DFT results

At the HSE06 hybrid DFT level, O_i near the a-SiO2/a-InGaZnO4 interface (amorphous InGaZnO4 layer, 1.1 Å away from interface 2, bonded to 3 indium when the charge is +2, and to 1 gallium and 2 zinc when it is -2) (remark: one site in one model; the glass itself may hold the carrier; the defect moves or rebonds away from this site; not converged with the cell's size; this method missed its lab check) shows a thermodynamic transition level ε(+2/+1) relative to the valence band maximum of amorphous InGaZnO4 of 0.68 eV, a CTL (+2/+1) depth below the a-InGaZnO4 CBM of 1.95 eV, a thermodynamic transition level ε(+2/+1) relative to the valence band maximum of amorphous SiO2 of 1.84 eV, a CTL (+2/+1) depth below the a-SiO2 CBM of 5.63 eV, a thermodynamic transition level ε(0/-2) relative to the valence band maximum of amorphous InGaZnO4 of 1.90 eV and a CTL (0/-2) depth below the a-InGaZnO4 CBM of 0.72 eV.

At the HSE06 hybrid DFT level, Cu_Ga with added H near the a-Al2O3/a-InGaZnO4 interface (a-InGaZnO4 side of interface 1, d = 1.9 Å) (remark: one site in one model; a metastable level; the glass itself may hold the carrier; includes a wider rearrangement of the stack; its depth differs with its charge; this method missed its lab check) shows a thermodynamic transition level ε(+2/+1) relative to the valence band maximum of amorphous InGaZnO4 of 0.86 eV.